Computed values

With PBEsol (partly with r2SCAN force constants) + T-matrix, we obtain for Zn_{i} in GaAs (charge +2) (remark: not checked against measurements; the defect's scattering is probably a little low; a charged defect's resonance can depend on the cell's size) a lowest resonance frequency of phonon scattering from scattering phase shifts, sharp and broad resonances alike of 3.2 THz.

Calculations on Ru diffusing by the vacancy mechanism in IrAl in No. 221 (starting from Ru on Al's site and a vacancy of Al, whose lowest pair has Ru moved to Ir's site) with r²SCAN (remark: this method missed its lab check; the ideal crystal is unstable in this method; an upper bound) yield an activation energy of diffusion at a fixed vacancy concentration of 2.04 eV.

Calculations on Pt on Al's site in alpha-Al2O3 in R-3c (charge +2, spin 1/2, about C1 symmetry, nucleus: O with 3 Al at 1.89 to 2.18 Å and 1 Pt at 1.90 Å, 1.9 Å from the atom with the most spin) with HSE yield a local p-channel spin population (PAW-sphere projection) of 0.294 electrons.

Calculations on an O atom (bonded to 4 Zn; 3.85 Å from the defect) at interstitial H (charge -1; as a hydroxyl; nearest metals Zn at 2.5 Å, Ga at 2.5 Å, Zn at 2.6 Å, Zn at 2.7 Å and Zn at 3.0 Å) in amorphous Ga-Zn oxide (Ga:Zn = 1:2) with r²SCAN (remark: such values missed their lab check; a learned potential made the glass; metals trap two of the electrons, and in HSE06 such forms are almost never as stable as charge +1; includes a lasting rearrangement of the glass) yield a ¹⁷O quadrupolar coupling constant C_Q of -1.63 MHz and a quadrupolar asymmetry parameter ηQ of 0.66.

With ωB97M-V/SMD//B3LYP-D4, we obtain for the Sn–O bond-breaking reaction of H3PO4 with the Sn(OH)3-OSn(OH)2CH3 cluster (Sn-oxo photoresist model) in water (3 further explicit waters, etchant at 1 mol/L, a path on which the metal first binds the new group) (remark: this method missed its lab check; includes the metal's uptake of water; the metal may hold too few waters; forms with a further bridge, which can be much lower, were left out) a ΔE_elec of the reactant complex vs. separated reactants of -153.0 kJ mol⁻¹ and an electronic energy of the product complex relative to the isolated reactants of -168.8 kJ mol⁻¹.

With CCSD(T)//ωB97X-D3(BJ), we obtain for the protonolysis reaction RuCl4 + (CH3)3CNH2 → Ru((CH3)3CNH)Cl3 + HCl in the gas phase (remark: the same calculation in ωB97M-V missed its lab check on transition metals' reaction enthalpies; a ground state's spin is unsure) a heat of reaction ΔH at 298 K of -63.4 kJ mol⁻¹.

With HSE, we obtain for a Si vacancy near the Si2N2O/Si(001) interface (9.0 Å into the Si from interface 2, at a site bonded to 4 Si) (remark: one site in one model; one charge is only metastable; a nearby site is lower; a lower state of another sort isn't counted; this method missed its lab check) a vertical CTL (+2 → +1) referenced to the Si VBM of 0.07 eV, a Franck-Condon relaxation energy in charge state +1 after the vertical transition from +2 of 0.11 eV, a vertical CTL (+1 → +2) referenced to the Si VBM of -0.18 eV, a Franck-Condon relaxation energy in charge state +2 after the vertical transition from +1 of 0.13 eV and a ΔQ (+2/+1) of 1.9 amu^½ Å.

Calculations on aqueous-phase scission of the silicon–oxygen bond in SiF3-OSi(OH)3 (a molecular model for SiO2) by the OH⁻ ion (4 further explicit waters, etchant at 1 mol/L, associative path) with B3LYP-D4/C-PCM (remark: this method missed its lab check) yield a ΔG at 25 °C from the lower to the upper of the two points defining the ωB97M-V barrier of 66.2 kJ mol⁻¹.

With B2GP-PLYP-D3(BJ)//ωB97X-D3(BJ), we obtain for the gas-phase dissociative ionization e⁻ + WO2(NEt2)2 → WO2(NEt2) + NEt2⁺ (rearranged) + 2 e⁻ (remark: not checked against measurements) an Eth (thermochemical, 0 K) of 9.14 eV.

With r2SCAN+rVV10, we obtain for the reaction Si-N + CH3OH → Si-OCH3 + H-N of one molecule with one Si-N bond in amorphous SiBCN containing 8 atomic percent hydrogen (modeled as Si28B24N54C8H10) (at one 1.75 Å bond picked as typical, with the attacked Si bonded to 4 N, and the leaving N to 3 Si at angles of 99° and 125° to the bond) (remark: not checked against measurements; the glass is a bond-switching model; this glass's gap and easiest reactions may be those of defects) an energy of the pre-reaction complex relative to the gas-phase molecule and the bare glass of -0.96 eV.

With r2SCAN+rVV10, we obtain for the etch step (*N)(*O)2Si(NH2) + H2O(g) → (*N)(*O)2Si(OH) + NH3(g) (H2O replacing NH2) on amorphous Si2N2O surface bearing 1.7 NH2 groups, 3.4 OH groups and 3.4 NH groups per square nanometer (at the Si that starts bonded to O at 1.63, O at 1.64, N at 1.71 and N at 1.72 Å, whose 1.71 Å bond breaks, 1.18 nm² cell) (remark: not checked against measurements; its edge-sharing tetrahedra may be unusually reactive; one patch of a glass that a learned potential made; one site of one small amorphous model; the surface is metastable, as it has a lower form) a net energy change from isolated reactants to isolated products of -0.40 eV, a ΔE (separated reactants → adsorbed products) of -0.95 eV and a desorption energy E_des of the volatile product of 0.56 eV.

With GGA-PBEsol, we obtain for the band of the skeletal bend at C bonded to Mo and O (mixed with the skeletal bend at Mo bonded to five C and O; skeletal bend at O bonded to C and Hf; the highest in wavenumber of 4 such; 2 modes per cell) at the reacting site after the step Mo(CO)6 → Mo(CO)5* + CO on hydroxylated monoclinic HfO2(-111) with terminal and bridging OH densities of 2.3 and 2.3 nm⁻² respectively (1.3 nm² cell) (remark: such values missed their lab check in r2SCAN+rVV10; the product may have lower forms) an intensity-weighted centroid of the harmonic frequencies of 535 cm^-1.

Calculations on the Ru(0001)/w-AlN(0001)/Ru(0001) junction in short circuit (8 cation planes thick, hcp Ru strained to fit the film, abrupt single-domain model, with 1/3 N added for each outermost cation at its top interface) with r2SCAN+rVV10 (remark: not checked against measurements) yield a difference in electron barrier height averaged over both contacts (upward minus downward polarisation) of 0.19 eV, a [E(P↑) − E(P↓)]/A of -1.17 J/m² and a first-order estimate of the voltage applied to the top electrode for equal stability of both polarities of 0.43 V.

Calculations on the bound C–vacancy pair, with the vacancy on the Ti site, in RuTi in No. 221 (C next to 4 Ru and 1 Ti) with r²SCAN (remark: rough, from a coarse k-mesh) yield a relaxation volume of -3.7 Å^3.

With HISS, we obtain for interstitial H near the interface of Si3N4 on the polar faces of GaN (2.5 Å into the GaN from interface 2, the N face, (000-1), of GaN against Si3N4, bonded to 1 N at charge +1, bonded to 2 Ga at charge -1) (remark: one site in one model; the H stays a proton, with its electrons on the stack's own atoms; the same calculation in HSE06 missed its lab check) an effective electron correlation energy, U_eff, of the defect in charge state 0 of -0.49 eV.

With r²SCAN, we obtain for the Al_{Zr}-Ta_{Hf} complex in HfZrO4 in No. 7 (polar orthorhombic phase, Hf and Zr in alternate (001) planes, charge 0) a Q_O (Bader, single atom at r = 1.3 Å from the defect centre) of -1.23 e, a Q_O (Bader, single atom at r = 1.7 Å from the defect centre) of -1.42 e, a Q_O (Bader, single atom at r = 2.3 Å from the defect centre) of -1.29 e, a Q_O (Bader, single atom at r = 2.5 Å from the defect centre) of -1.42 e, a net Bader charge of one oxygen atom located 2.6 Å from the center of the defect, for the lower-valued of 2 kinds of site there of -1.42 e and an O QTAIM charge (single atom, 2.6 Å from the defect centre, higher-valued of 2 site types there) of -1.27 e.